Simulation summary

Task: estimate the SevenNet-l3i5 (machine-learned potential) result for a neutral Cu monovacancy (V_Cu) in CaY2Cu (P4/mmm, #123) (32-atom supercell, elemental reference states).
Answer: formation energy 1.2 eV

Task: estimate the PBEsol result for the (100) facet of GdCu2Si2 (I4/mmm, #139) (5.9 Å thick).
Answer: surface energy per unit area 1.8 J m⁻²